DFT results

crystal & system & theory & remark & isotropic ²⁷Al hyperfine coupling a [MHz] & axial ²⁷Al hyperfine coupling b (A∥ = a + 2b) [MHz] \\
\hline
w-AlN & O_N-O_N complex, charge -1, spin 1/2, about C1 symmetry, nucleus: Al with 4 N at 1.85 to 1.90 Å, 5.32 Å from the atom with the most spin & PBEsol on HSE06 geometries & this charge is never the stable one; the isotropic part lacks core polarization & 35.7 & 1.27 \\
corundum (Al₂O₃) & C_Al-Mg_Al complex, charge +1, spin 1/2, about C1 symmetry, nucleus: Al with 6 O at 1.82 to 1.99 Å, 1.82 Å from the atom with the most spin & r²SCAN on HSE06 geometries & the isotropic part lacks core polarization & -26.1 & 1.12 \\